Computed values

2H-MoSe2 (P63/mmc) with N on 6.25% of the Se sites (2.0×10²¹ cm⁻³) (bulk layered crystal, periodic array of neutral dopants, at the undoped r2SCAN+rVV10 lattice) was studied in r²SCAN+rVV10 (remark: not checked against measurements), where its mean normal strain (ε_xx + ε_yy + ε_zz)/3 on freeing the cell equals -0.486 %, its lattice strain parallel to c on releasing the cell constraint equals -0.021 %, its fractional change in lattice spacing normal to c if the supercell were relaxed equals -0.719 %, its solute lattice expansion coefficient (linear strain per solute number density) equals -2.41 Å^3 and its theoretical band gap change due to dopant-induced lattice strain alone equals 0.011 eV.

Within HSE06, monoclinic (P21/c) Hf0.5Zr0.5O2 with Y on 6.25% of the cation sites, Ge on 3.12% of the cation sites and compensating vacancies on 1.56% of the O sites (stress-free, one quasi-random Zr15Hf14Y2GeO63 cell) (remark: not checked against measurements) is found to have a pseudocubic short-axis length of 5.167 Å, a b_pc (a_pc ≤ b_pc ≤ c_pc) of 5.194 Å and a max(a_pc, b_pc, c_pc) of 5.329 Å.

Within ωB97M-V/SMD//B3LYP-D4, the first intermediate in the aqueous cleavage of the Si-N bond of Si(NHSiH3)2F-NHSiH3 (a cluster model of silicon nitride) by F⁻ (3 further explicit waters, etchant at 1 mol/L, associative path; at this point: adduct) is found to have a Wiberg bond order (WBO) of the silicon–nitrogen bond to the leaving group of 0.69, a q_IAO(central Si) of 1.77 e, an intrinsic atomic orbital (IAO) charge of the departing nitrogen of -1.16 e and a Wiberg bond order of the new Si–O bond of 0.47.

Hf on Y's site in cubic Y2O3 (Ia-3) (in its lowest form at each charge) was studied in HSE06 (remark: not checked against measurements), where its lowest principal value of the force dipole tensor at defect charge q = +1, Fermi level at the top of the valence band (positive when it dilates the crystal) equals -8.5 eV, its intermediate principal value of the elastic dipole tensor (positive = expansive) for charge state +1, Fermi level at the VBM equals -7.5 eV and its highest principal component of the elastic dipole tensor, P_max (charge state +1, Fermi level at the valence band maximum, positive for expansion of the host) equals -5.9 eV.

Within PBE0-D3(BJ)/SMD//B3LYP-D4, HBr-induced splitting of Al(OH)2(H2O)-NHAl(OH)2(H2O) (AlN model cluster) at its Al–N bond under aqueous conditions (3 further explicit waters, etchant at 1 mol/L, its parts already together, direct path with no adduct) (remark: this method missed its lab check; the change with temperature is unreliable; the metal has fewer neighbors than in many solids, so may react far more easily than its film; the metal may hold too few waters; ωB97M-V's barriers on metals are below measured ones; forms with a further bridge, which can be much lower, were left out) is found to have a decadic logarithm of the Eyring–Polanyi rate per bond in s⁻¹ at 80 °C with the pre-formed etchant complex at 1 mol dm⁻³ of 3.4.

Within HSE06, As(Ge) in cristobalite-like germanium diselenide (I-42d, tetragonal) (with the pure elements as reservoirs) (remark: not checked against measurements) is found to have a formation energy for E_F in the middle of the band gap of 1.66 eV, a stable charge state q at midgap E_F of 0.00 e, a ΔE_f(q = +1) with the Fermi energy at the VBM of 0.45 eV, a ΔE_f(q = 0) with the Fermi energy at the VBM of 1.66 eV and a ΔE_f(q = -1) with the Fermi energy at the VBM of 2.91 eV.

Within CCSD(T)//ωB97X-D3(BJ), the SiF + NCO dissociation channel of the isolated SiF(NCO) molecule (remark: not checked against measurements) is found to have a ΔE_diss(0 K) of 4.93 eV.

Within rev-vdW-DF2, SiHI2_ad → SiHI_ad + I_ad on TiSi2(021) (C49 phase, Si termination, axes b > c > a) (remark: not checked against measurements; the surface itself rearranges) is found to have a reaction energy relative to isolated adsorbed species, without coadsorbate interactions of -0.50 eV.